DFT-PBEsol predicts that an atomic B adsorbate on the (111)-oriented surface of copper (Cu) (Fm-3m) (unreconstructed (557) vicinal, 12.4 Å wide terraces separated by A steps (close-packed, square microfacets), B in mid-terrace fcc hollows with 3 bonds to terrace Cu, B–B spacing 7.6 Å parallel to the steps) (remark: not checked against measurements) has an energy relative to its best terrace site of 0.00 eV.